Simulation summary

Ba2Mg4Au2ZnCd (P4mm) (2 + 2 superlattice) was studied in r2SCAN meta-GGA (remark: doubtful), where its mean density of states in a window of roughly ±0.4 eV centred on E$_{F}$ equals 0.563 states/eV per atom.
orthorhombic AlTaSi (Pmn2$_{1}$, #31) (superlattice with a 2 + 2 repeat) was studied in r2SCAN meta-GGA, where its mean density of states in a window of roughly ±0.4 eV centred on E$_{F}$ equals 0.304 states/eV per atom.
Within r2SCAN meta-GGA, monoclinic Ir$_{2}$W (C2/m, #12) is found to have a mean density of states in a window of roughly ±0.4 eV centred on E$_{F}$ of 0.787 states/eV per atom.
Within mBEEF, tetragonal SnAg$_{3}$ (I4/mmm, #139) is found to have a mean density of states in a window of roughly ±0.4 eV centred on E$_{F}$ of 0.279 states/eV per atom.
Within r2SCAN meta-GGA, orthorhombic ordered Ta$_{0.5}$Nb$_{0.5}$Pd (Pmma, #51) (superlattice with a 1 + 1 repeat) is found to have a mean density of states in a window of roughly ±0.4 eV centred on E$_{F}$ of 0.680 states/eV per atom.
Sc4Ag2MgCu (C2/m) (2 + 2 superlattice) was studied in DFT (PBEsol), where its mean density of states in a window of roughly ±0.4 eV centred on E$_{F}$ equals 0.933 states/eV per atom.
Within rMS-RPBEl, tetragonal PtNiFeV (P4/mmm, #123) (superlattice with a 1 + 1 repeat) (remark: doubtful) is found to have a mean density of states in a window of roughly ±0.4 eV centred on E$_{F}$ of 0.652 states/eV per atom, a spin polarization P close to the Fermi level of -77.06 % and a max. atomic spin moment m$_{s}$ of 2.571 Bohr magnetons.
Sc3Cu2 (P-3m1) was studied in WC, where its mean density of states in a window of roughly ±0.4 eV centred on E$_{F}$ equals 1.126 states/eV per atom.
monoclinic Mo$_{2}$Ti$_{2}$S$_{5}$Se$_{3}$ (Cm, #8) was studied in GAM, where its mean density of states in a window of roughly ±0.4 eV centred on E$_{F}$ equals 0.600 states/eV per atom.
Within r2SCAN meta-GGA, monoclinic CrTiLiNaSe$_{4}$ (P2, #3) (superlattice with a 2 + 2 repeat) (remark: doubtful) is found to have a mean density of states in a window of roughly ±0.4 eV centred on E$_{F}$ of 0.281 states/eV per atom.
Within r2SCAN meta-GGA, hexagonal SnCuU (P6$_{3}$/mmc, #194) is found to have a mean density of states in a window of roughly ±0.4 eV centred on E$_{F}$ of 0.879 states/eV per atom, a spin polarization P close to the Fermi level of 38.37 % and a max. atomic spin moment m$_{s}$ of 2.504 Bohr magnetons.
Within v2-sregTM, hexagonal Ni$_{2}$B (dinickel boride) (P6$_{3}$/mmc, #194) is found to have a mean density of states in a window of roughly ±0.4 eV centred on E$_{F}$ of 0.592 states/eV per atom.
Within r2SCAN meta-GGA, tetragonal CuIr$_{2}$Ti (P4/mmm, #123) (remark: doubtful: the average over energy may be far from the value at the Fermi level itself, and can even change the other way) is found to have a mean density of states in a window of roughly ±0.4 eV centred on E$_{F}$ of 0.706 states/eV per atom.
hcp titanium was studied in DFT (PBEsol), where its mean density of states in a window of roughly ±0.4 eV centred on E$_{F}$ equals 1.293 states/eV per atom.
orthorhombic ordered GeAs$_{0.5}$P$_{0.5}$ (Amm2, #38) (superlattice with a 1 + 1 repeat) was studied in HSE06 hybrid DFT, where its mean density of states in a window of roughly ±0.4 eV centred on E$_{F}$ equals 0.200 states/eV per atom.
rhombohedral ZnNi$_{2}$IrSc$_{2}$Hf$_{2}$ (R$\bar{3}$m, #166) (superlattice with a 2 + 2 repeat) was studied in TM, where its mean density of states in a window of roughly ±0.4 eV centred on E$_{F}$ equals 0.730 states/eV per atom.
tetragonal Bi$_{2}$Hf (P4/nmm, #129) was studied in DFT (PBEsol), where its mean density of states in a window of roughly ±0.4 eV centred on E$_{F}$ equals 0.387 states/eV per atom, its isotropic shear modulus μ (Hill approximation) equals 34.05 GPa, its Young's modulus (Voigt–Reuss–Hill average) equals 89.62 GPa, its elastic stiffness c11 equals 114.1 GPa, its elastic stiffness c12 equals 87.01 GPa and its elastic stiffness c13 equals 43.12 GPa.
orthorhombic Ni$_{2}$RuFeV$_{2}$Hf$_{2}$ (Pmm2, #25) (superlattice with a 1 + 1 repeat) was studied in MS-B86bl, where its mean density of states in a window of roughly ±0.4 eV centred on E$_{F}$ equals 0.960 states/eV per atom.
Within rSCAN, hexagonal NiCoV$_{2}$Si$_{2}$ (P$\bar{6}$m2, #187) (superlattice with a 1 + 1 repeat) is found to have a mean density of states in a window of roughly ±0.4 eV centred on E$_{F}$ of 0.930 states/eV per atom.
Within r2SCAN+D3(BJ)+SOC, trigonal PdTeSe (P$\bar{3}$m1, #164) (superlattice with a 2 + 2 repeat) is found to have a mean density of states in a window of roughly ±0.4 eV centred on E$_{F}$ of 0.429 states/eV per atom.
Within vdW-DF-C09, LaRhPdSbAs (P4/nmm) is found to have a mean density of states in a window of roughly ±0.4 eV centred on E$_{F}$ of 0.454 states/eV per atom.
Sc3Ru2Fe (P4/mmm) was studied in HISS, where its mean density of states in a window of roughly ±0.4 eV centred on E$_{F}$ equals 0.331 states/eV per atom, its spin polarization P close to the Fermi level equals -1.06 % and its max. atomic spin moment m$_{s}$ equals 2.993 Bohr magnetons.
rhombohedral ZnCuNiY (R3m, #160) was studied in WC, where its mean density of states in a window of roughly ±0.4 eV centred on E$_{F}$ equals 0.578 states/eV per atom.
Within PBEsol+U, ordered NdIn₀.₅Al₀.₅ (P4/mmm, No. 123) is found to have a mean density of states in a window of roughly ±0.4 eV centred on E$_{F}$ of 0.892 states/eV per atom, a spin polarization P close to the Fermi level of 23.05 % and a max. atomic spin moment m$_{s}$ of 3.859 Bohr magnetons.